Computed values

When ordered Mg0.75Zn0.25O (space group Imm2, no. 44) is calculated with hybrid DFT (HSE06), the calculated bandgap energy is 4.2 eV.

When a neutral Nb vacancy (11-fold site) in Nb5Ga2Sb (space group I4/mcm) (32-atom cell, from the pure elements) is calculated with r2SCAN+SOC (remark: doubtful: it includes the strain energy of another functional's geometry), the defect formation enthalpy ΔHf is 2.8 eV.

We ran hybrid DFT (HSE06) on the (001) face of tantalum germanide (TaGe) (space group P213, no. 198) (7.6 Å slab) and found that its vacuum work function is 4.2 eV.

When aluminum incorporated on the copper sublattice (AlCu) in RaCuB2O5 (space group C2, no. 5) (with 12.5% aluminum) is calculated with hybrid DFT (HSE06), the total spin magnetic moment of the cell is 6 μ_B and the maximum atom-resolved spin moment is 0.756 μ_B.